DFT results

| Compound | Space group | Method | Result | expt. |
|---|---|---|---|---|
| Sn2AgSr | Cmcm, No. 63 | r2SCAN meta-GGA | mean net atomic charge of Sr from Bader analysis 1.35 e; mean net atomic charge of Ag from Bader analysis -0.45 e; mean net atomic charge of Sn from Bader analysis -0.45 e | - |
| Y9Mg5Rh4 | P4/mmm | r2SCAN meta-GGA | mean net atomic charge of Y from Bader analysis 1.33 e; mean net atomic charge of Mg from Bader analysis -0.30 e; mean net atomic charge of Rh from Bader analysis -2.61 e | - |
| PuMgTlCl6 | P-31c, No. 163 | r²SCAN+rVV10 | saturation magnetization 0.22 T | - |
| Ga2AuAgS4 | I-4, No. 82 | r2SCAN meta-GGA | basal-plane hole effective mass 1.2 mₑ; m_h* along c 0.56 mₑ | - |
| MgWPt6 | Fm-3m | r2SCAN meta-GGA | ħω_p 3.94 eV; v_F,rms 3.72 ×10⁵ m/s; ρ_0λ product 14.5 ×10⁻¹⁶ Ω m² | - |
| PuO2H | P21/m, No. 11 | r2SCAN meta-GGA | magnetic moment per atom 0.0 μB per atom | - |
| tavorite LiFeSO4F | - | r²SCAN+U | Neel temperature 15 K; mean-field estimate of the ordering temperature 45 K; Weiss temperature -45 K; magnon bandwidth W 6.2 meV; highest magnon speed 3.0 km s⁻¹; minimum magnon velocity v_min 0.38 km s⁻¹ | Néel temperature = 25 K (tavorite) |
| LaZrZn2 | P4/mmm | r2SCAN meta-GGA | ρλ figure of merit along the worst transport axis 30.0 ×10⁻¹⁶ Ω m² | - |
| Ac2H5 | I41/amd, No. 141 | r2SCAN meta-GGA | color coordinate L* 56; a* value 3; b* coordinate in CIELAB colour space 17; chroma C* 17 | - |
| Ag2PO4 | Fddd, No. 70 | r2SCAN meta-GGA | Ag 4d orbital occupancy per atom 9.7; occupied Ag 4d band center relative to the Fermi level -2.37 eV; P 3p orbital occupancy per atom 1.1; occupied P 3p band center relative to the Fermi level -6.03 eV; O 2p orbital occupancy per atom 5.0; occupied O 2p band center relative to the Fermi level -3.98 eV | - |
| BaHfP2O8 | P-3m1, No. 164 | r²SCAN shifted to the HSE06 gap | n_∞ 1.66; electronic contribution to the dielectric constant 2.77; optical constant n at 589 nm 1.68; optical anisotropy Δn in the long-wavelength limit 0.028; Δn at 589 nm 0.029; Abbe value 59 | - |
| Ca5Ba7 | C2/m, No. 12 | r2SCAN meta-GGA | density of states at the Fermi energy 0.85 per eV per atom | - |
| CuAgZn2 | I-4m2 | r2SCAN meta-GGA | wavelength of the dip in reflectivity 430 nm; reflectivity at the bottom of the spectral dip 60 % | - |
| Ga2Mg2Se2S3 | P-3m1, No. 164 | r²SCAN+rVV10 | ⟨V_Bader⟩(Mg) 5.7 Å³; ⟨V_Bader⟩(Ga) 13.7 Å³; ⟨V_Bader⟩(Se) 32.3 Å³; ⟨V_Bader⟩(S) 29.5 Å³ | - |
| GaPtMg | P-62m, No. 189 | r2SCAN meta-GGA | modulus of rigidity (G) 26.6 GPa; Young's modulus E 74.1 GPa; Poisson's ratio σ 0.39; mass density 9.50 g cm⁻³; incompressibility K 109 GPa; elastic anisotropy index Aᵁ 4.7 | - |
| ZnIn2Ga8 | P4/mmm | r2SCAN meta-GGA | elastic stiffness C11 77.4 GPa; elastic stiffness C12 42.6 GPa; elastic stiffness C13 42.4 GPa; elastic stiffness C33 48.4 GPa; elastic stiffness C44 7.3 GPa; elastic stiffness C66 8.8 GPa | - |